With HSE06@PBE, we obtain for a sheet of molybdenum(IV) selenide an ionization potential (IP) of 5.41 eV.
Calculations on a sheet of ZrSSe with GGA-PBE (remark: doubtful) yield an ionization potential (IP) of 5.89 eV.
With GGA-PBEsol, we obtain for a sheet of InTe (on the lattice of InSe) an ionization potential (IP) of 4.81 eV.
Calculations on a sheet of ordered GaSe₀.₅S₀.₅ with r²SCAN+D3(BJ) (remark: doubtful) yield an ionization potential (IP) of 6.41 eV.
Calculations on a sheet of ordered Mo₀.₂₅W₀.₇₅Se₁.₅Te₀.₅ with GGA-PBEsol (remark: doubtful) yield an ionization potential (IP) of 4.86 eV.
With HSE, we obtain for a sheet of BiInBr6 (+4.8% biaxial strain in its plane) an ionization potential (IP) of 7.93 eV.
With r²SCAN, we obtain for a sheet of PbCl2 an ionization potential (IP) of 7.60 eV.
Calculations on a sheet of BiSbI₆ (uniaxially strained by +2% along a shortest lattice vector, transverse dimensions unchanged) with HSE yield an ionization potential (IP) of 6.89 eV.